Simulation summary

crystal; space group; case; method; remark; result
HfSe3; P21/m; -; rVV10; -; cell volume per atom 24.4 Å^3/atom
calcium tin antimonide CaSn2Sb; P4/mmm; -3% isotropic strain within the (001) plane; LDA; without LO-TO splitting; highest-frequency Γ mode without LO–TO splitting 202 cm⁻¹